With r2SCAN+rVV10, we obtain for In(101) on a TiO2-terminated SrTiO3(001) (cubic perovskite structure) substrate an interfacial separation of 2.55 Å. With r2SCAN+rVV10, we obtain for Cu(001) on a LaAlO3(11−20) (rhombohedral perovskite structure) substrate an interfacial separation of 1.76 Å. Calculations on Rh(111) on a HfO2(001) (baddeleyite structure) substrate with r2SCAN+rVV10 yield an interfacial separation of 1.84 Å. With r2SCAN+rVV10, we obtain for Ir(111) on AlF3(01−12) (rhombohedral trifluoride structure) an interfacial separation of 2.29 Å. Calculations on Pd(111) on a CaSnO3(001) (orthorhombic perovskite structure) substrate with r2SCAN+rVV10 yield an interfacial separation of 1.73 Å. With r2SCAN+rVV10, we obtain for Pd(001) on a BaO(001) (rock salt structure) substrate an interfacial separation of 2.48 Å. Calculations on Ag(111) on a ZrO2(−111) (baddeleyite structure) substrate with r2SCAN+rVV10 yield an interfacial separation of 2.07 Å. Calculations on TiAl(101) on an AlF3(11−20) (rhombohedral trifluoride structure) substrate with r2SCAN+rVV10 yield an interfacial separation of 1.65 Å. With r2SCAN+rVV10, we obtain for Rh(111) on a MgO(001) (rock salt structure) substrate an interfacial separation of 2.54 Å. With r2SCAN+rVV10, we obtain for Pt(111) on LiCl(110) (rock salt structure) an interfacial separation of 2.55 Å. With r2SCAN+rVV10, we obtain for Pd(111) on an YOF(0001) (rhombohedral oxyfluoride structure) substrate an interfacial separation of 2.43 Å. Calculations on TiN(001) on a CaF2(110) (fluorite structure) substrate with r2SCAN+rVV10 yield an interfacial separation of 2.12 Å. With r2SCAN+rVV10, we obtain for Au(111) on SrO-ended SrTiO3(001) (cubic perovskite structure) an interfacial separation of 2.75 Å. Calculations on Ir(111) on a Sc2Si2O7(110) (thortveitite structure) substrate with r2SCAN+rVV10 yield an interfacial separation of 2.13 Å. With r2SCAN+rVV10, we obtain for Ni(111) on a ThO2(111) (fluorite structure) substrate an interfacial separation of 2.07 Å. Calculations on Ag(111) on MgAl2O4(001) (spinel structure) with r2SCAN+rVV10 yield an interfacial separation of 2.70 Å. With r2SCAN+rVV10, we obtain for Ag(001) on a Cu2O(111) (cuprite structure) substrate an interfacial separation of 1.61 Å. With r2SCAN+rVV10, we obtain for Ni(111) on a LiF(001) (rock salt structure) substrate an interfacial separation of 2.60 Å. Calculations on W(110) on a CaF2(111) (fluorite structure) substrate with r2SCAN+rVV10 yield an interfacial separation of 2.25 Å. Calculations on Rh(111) on a Hf-terminated SrHfO3(010) (orthorhombic perovskite structure) substrate with r2SCAN+rVV10 yield an interfacial separation of 2.05 Å. With r2SCAN+rVV10, we obtain for Tl(0001) on an Al-terminated LiAlO2(101) (γ-LiAlO2 structure) substrate an interfacial separation of 1.85 Å. Calculations on Bi(0001) on SrSnO3(001) (orthorhombic perovskite structure) with r2SCAN+rVV10 yield an interfacial separation of 2.18 Å. Calculations on Al3Sc(111) on a LaScO3(100) (orthorhombic perovskite structure) substrate with r2SCAN+rVV10 yield an interfacial separation of 1.63 Å. Calculations on TiN(001) on a Ta2O5(100) (B-type pentoxide structure) substrate with r2SCAN+rVV10 yield an interfacial separation of 2.07 Å. With r2SCAN+rVV10, we obtain for Na(110) on a ZrO2(001) (tetragonal zirconia structure) substrate an interfacial separation of 1.61 Å. Calculations on Rh(001) on a NaTaO3(010) (orthorhombic perovskite structure) substrate with r2SCAN+rVV10 yield an interfacial separation of 2.23 Å. Calculations on Ti(0001) on an AlF3(01−12) (rhombohedral trifluoride structure) substrate with r2SCAN+rVV10 yield an interfacial separation of 1.33 Å. With r2SCAN+rVV10, we obtain for Pd(111) on a Mg-terminated KMgF3(001) (cubic perovskite structure) substrate an interfacial separation of 2.62 Å. Calculations on Ag(001) on an AlF3(11−20) (rhombohedral trifluoride structure) substrate with r2SCAN+rVV10 yield an interfacial separation of 2.52 Å. With r2SCAN+rVV10, we obtain for Mo(110) on an Y2Si2O7(110) (thortveitite structure) substrate an interfacial separation of 1.99 Å. With r2SCAN+rVV10, we obtain for Nb(110) on a HfO2(001) (tetragonal zirconia structure) substrate an interfacial separation of 1.44 Å. With r2SCAN+rVV10, we obtain for Pb(111) on PbWO4(101) (scheelite structure) an interfacial separation of 2.87 Å.